DFT results

Calculations on Cl on the O site (Cl_O) (site 2 of 2) in a sheet of molybdenum dibromide dioxide (25% Cl) with HSEsol yield a conduction band minimum below the vacuum level of 5.74 eV.